Computed values

## bismuth indate [No. 161]
r2SCAN results
effective mass of conduction electrons within the a–b plane: 1.4 mₑ
electron m* (∥ c): 0.80 mₑ